Computed values

r²SCAN+U+rVV10 gives monoclinic CrI2Cl (C2/m) a shortest interlayer contact of 4.00 Å.

r²SCAN+rVV10 predicts that trigonal K2UBr6 (P-31m) has a shortest interlayer contact of 3.92 Å.